At the HSE level, CuAgAl2O4 (I-4) shows a V/N of 11.9 A^3/atom.